## tetragonal BaZnPF [P4/nmm]
HSE06 results
calculated bandgap energy: 1.24 eV

## Sc2(CN2)3 [R-3c]
DD-r2SCANH results
calculated bandgap energy: 5.51 eV

## GaSiPSe [R3m]
r2SCAN+rVV10 results
magnetic moment per atom: 0.00 Bohr magnetons per atom

## tetragonal CaYTe2 [P4/nmm]
r2SCAN results
ω_log (r2SCAN): 7.8 meV
defect-free London length λ_L with the r2SCAN functional: 75 nm
intrinsic coherence length ξ_0 from r²SCAN: 268 nm
superconducting gap variation over the Fermi surface (r2SCAN): 191 %
λ_ep⟨(ħω)²⟩ with the r²SCAN functional: 62 meV²